{"compound": "triclinic C4H5ON2I", "space_group": "P-1", "system": "free holes", "method": "r2SCAN with spin–orbit coupling", "Seebeck coefficient at 900 K (doping 1e+18 per cm³) [μV/K]": 752, "Seebeck coefficient at 900 K (doping 1e+19 per cm³) [μV/K]": 554, "Seebeck coefficient at 900 K (doping 1e+20 per cm³) [μV/K]": 356, "Seebeck coefficient at 900 K (doping 1e+21 per cm³) [μV/K]": 159}
{"compound": "FeTiO3", "space_group": "Cc", "method": "r2SCAN+U", "net moment [μB/atom]": 0.0}
{"compound": "monoclinic Sc2MnSe2S2", "space_group": "Cm", "system": "T/K = 300", "method": "r2SCAN meta-GGA", "lattice thermal conductivity (a) [W/(m K)]": 1.9, "lattice thermal conductivity (b) [W/(m K)]": 3.7, "lattice thermal conductivity (c) [W/(m K)]": 2.2}
{"compound": "AgZnPS4", "space_group": "I-4", "system": "at 300 K", "method": "r2SCAN meta-GGA", "frequency below which heat is carried (50%) [cm-1]": 24, "frequency below which heat is carried (90%) [cm-1]": 83}
{"compound": "Y3Mg2TiS8", "space_group": "R-3m", "system": "at 600 K", "method": "r2SCAN meta-GGA", "frequency below which heat is carried (50%) [cm-1]": 44, "frequency below which heat is carried (90%) [cm-1]": 112}
{"compound": "orthorhombic In2TiO5 (indium titanate)", "space_group": "Cmcm", "method": "r2SCAN meta-GGA", "nearest neighbours (Ti–O) [Å]": 1.84, "nearest neighbours (In–O) [Å]": 2.07}
{"compound": "triclinic LiCdBO3 (lithium cadmium borate)", "space_group": "P-1", "method": "r2SCAN meta-GGA", "static permittivity": 7}
{"compound": "KBiP2S6", "space_group": "P21", "method": "r2SCAN with spin–orbit coupling", "undoped Seebeck coefficient (900 K) [μV/K]": -179}